At the DFT-r2SCAN level, Ba2Au3InGe4 (P-4m2) shows a (ρλ)_max (worst transport axis) of 49.5 ×10⁻¹⁶ Ω m².
At the DFT-r2SCAN level, CaYPtAu (Amm2) shows a (ρλ)_max (worst transport axis) of 18.8 ×10⁻¹⁶ Ω m².